Simulation summary

Calculations on HfS2Se2V (P-3m1, trigonal) with r²SCAN+rVV10 yield a cell volume per atom of 22 Å³/atom.
Calculations on SnZn6S7 (R3m) with r²SCAN yield an optical absorption threshold at 10 per micron of 3.195 eV, a R at 589 nm of 22.07 %, an index of refraction at 589 nm of 2.766, an extinction coefficient k at 589 nm of 0.126, an index of refraction at 193 nm of 2.840 and an extinction coefficient k at 193 nm of 1.974.
Calculations on the titanium hafnium vanadium nitride Ti2HfVN4 (R3m, rhombohedral) (-3% biaxial strain in the (0001) plane) with GGA-PBEsol yield a cell volume per atom of 9 Å³/atom.
Calculations on AsIn3PSb (Pm, monoclinic) (-2% biaxial strain in the (001) plane) with PET-OMAD-S (machine-learned potential) yield an energy relative to the unstrained structure of 7.801 meV per atom and an average in-plane stress (tensile positive) of -2.171 GPa.